Calculated properties

GGA-PBE predicts that In3Ga3Al2N8 (P3m1) has a lattice parameter a of 3.323 Å and a c-axis length of 21.82 Å.
GGA-PBE predicts that ZnMg2S3 (Immm) has a lattice parameter a of 3.670 Å, a b of 5.192 Å and a c-axis length of 10.99 Å.
GGA-PBE predicts that a C-on-N substitution (site 6 of 8) in Sn2GeSi3N8 (Pm) (6.25% C-doped) has a lattice parameter a of 8.155 Å, a b of 3.131 Å, a c-axis length of 8.297 Å, an average nearest-neighbor distance at the 3-coordinate dopant site of 1.967 Å and an atomic volume change ΔΩ/Ω_0 of 1.131 %.
PBE+D3(BJ) predicts that Cl substituting for S in GaS (R-3m) (under +2.4% of biaxial strain in the (0001) plane, 1 in 32) has a lattice parameter a of 3.703 Å, a c-axis length of 22.67 Å, an average nearest-neighbor distance at the 3-coordinate dopant site of 2.558 Å and an atomic volume change ΔΩ/Ω_0 of -0.193 %.
PBE+D3(BJ) gives an As-on-S substitution in In2SeS (R3m) (sublattice concentration 1/7) a lattice parameter a of 3.989 Å, a c-axis length of 24.20 Å, an average nearest-neighbor distance at the 3-coordinate dopant site of 2.622 Å and an atomic volume change ΔΩ/Ω_0 of 0.010 %.
When unstrained HfSe2 (CdI2 type, P-3m1) is measured, a = 3.744 Å. PBE+D3(BJ) gives HfSe2 (P-3m1) (-3% biaxial strain in the (0001) plane) a lattice parameter a of 3.604 Å and a c-axis length of 6.144 Å.
GGA-PBE predicts that OsHf (R-3m) (+2% biaxial strain in the (111) plane) has a lattice parameter a of 4.695 Å and a c-axis length of 5.553 Å.
GGA-PBE gives C substituting for N (site 1 of 4) in Ti6NbN7 (R-3m) (4.76% C) a lattice parameter a of 3.021 Å, a c-axis length of 52.02 Å, an average nearest-neighbor distance at the 6-coordinate dopant site of 2.136 Å and an atomic volume change ΔΩ/Ω_0 of 0.316 %.
GGA-PBEsol predicts that TaSi2 (P3_112) has a lattice parameter a of 4.763 Å and a c-axis length of 6.561 Å.
GGA-PBE predicts that N substituting for Ge in zinc-blende SiGe (F-43m) (1 in 16) has a lattice parameter a of 5.521 Å, an average nearest-neighbor distance at the 4-coordinate dopant site of 2.026 Å and an atomic volume change ΔΩ/Ω_0 of -4.051 %.
r²SCAN predicts that Cd2GeSiO6 (R3) has a lattice parameter a of 4.999 Å and a c-axis length of 15.01 Å.
GGA-PBEsol predicts that As substituting for Se in rock-salt PbSe (Fm-3m) (1 in 16) has a lattice parameter a of 6.088 Å, an average nearest-neighbor distance at the 6-coordinate dopant site of 2.982 Å and an atomic volume change ΔΩ/Ω_0 of -0.785 %.
GGA-PBEsol gives a (11-20) slab of In2PSb (≈9-Å-thick layer, film plane {110} in the underlying cubic frame) a lattice parameter a of 7.562 Å, a b of 7.602 Å, a mean NN distance of 2.600 Å and a thickness between the outermost atoms of 7.680 Å.
GGA-PBEsol predicts that a Li-on-Zn substitution in In2ZnS4 (I4_1/amd) (sublattice concentration 1/4) has a lattice parameter a of 7.469 Å, a c-axis length of 10.68 Å, an average nearest-neighbor distance at the 4-coordinate dopant site of 2.415 Å and an atomic volume change ΔΩ/Ω_0 of 0.458 %.
GGA-PBEsol gives a Si-on-P substitution (site 2 of 2) in In5P2As3 (Cm) (sublattice concentration 1/6) a lattice parameter a of 7.355 Å, a b of 4.246 Å, a c-axis length of 17.48 Å, an average nearest-neighbor distance at the 4-coordinate dopant site of 2.561 Å and an atomic volume change ΔΩ/Ω_0 of 0.041 %.
Experimentally, Li2S (Fm-3m) has a = 5.71 Å (fluorite, X-ray diffraction) and a density of 1.66 g/cm³. GGA-PBE predicts that antifluorite Li2S (Fm-3m) has a lattice parameter a of 5.701 Å, a ρ of 1.647 g/cm³, a mean NN distance of 2.468 Å and an avg. distance from S to its 8 NNs of 2.468 Å.